Pd (palladium) | r²SCAN+D4 | spin moment per Pd atom 0.44 μB